We ran ωB97X-D3(BJ) on the reactant complex of the gas-phase oxidative addition Rh(Me-amd)(CO)2 + CH3OH → RhH(Me-amd)(CH3O)(CO)2 (singlet; Me-amd: N,N'-dimethylacetamidinate) and found that its O–H distance (bond broken in the reaction) is 0.97 Å, its O–H Mayer BO (bond cleaved in the reaction) is 0.93, its distance between the Rh and O atoms that become bonded in the reaction is 3.30 Å, its Mayer bond order of the new Rh–O bond made by the reaction is 0.03, its distance between the Rh and H atoms that become bonded in the reaction is 2.38 Å and its Mayer bond order of the new Rh–H bond made by the reaction is 0.05.